First-principles data

a substrate-free ZrO<sub>2</sub> film with a thickness of 6 cation layers, cut parallel to the (011) plane of the polar Pca21 crystal (P ∥ c, 1×2 cell, 1 O²⁻ moved (P− face → P+ face) per 76 Å²) was studied in LDA on r²SCAN+rVV10 geometries (remark: not checked against measurements; the bare film is only metastable), where its E(film with charges on its faces) − E(bare film), per charge pair equals -2.250 eV.